Calculated properties

According to PBEsol, GaNb2 (I4/mmm) has a calculated E_gap of 0.00 eV.
According to HSEsol, the (010) face of Zr3B4 (Immm) (8.8 Å thick) has a calculated E_gap of 0.00 eV.
According to r²SCAN, Mg2GeSi2O8 (C2/m) has a calculated E_gap of 4.10 eV.
According to HSE06, Cd2RaP2 (P-3m1) has a calculated E_gap of 1.20 eV.
At the PBEsol level, the (010) face of Ga3InAsSb3 (Cm) (8.3 Å thick) shows a calculated E_gap of 0.00 eV.
According to HSE06, the (010) face of ZnMg3Ca (P21/m) (8.5 Å thick) has a calculated E_gap of 0.00 eV.
According to TASK, the (11-20) face of Al3In2P4Sb (R3m) (8.2 Å thick) has a calculated E_gap of 1.79 eV.
At the LDA level, the (010) face of Bi2AgSe3Cl (P21/m) (8.2 Å thick) shows a calculated E_gap of 0.78 eV.